chalcopyrite silver thioaluminate, phosphorus-for-sulfur substitution (P_S)
functional: r²SCAN, against HSE06's band edges
defect's donor level, below the conduction-band bottom: 2.69 eV
dopant acceptor level above the valence-band top: 1.55 eV
defect's deepest level, from the nearer band edge: 1.55 eV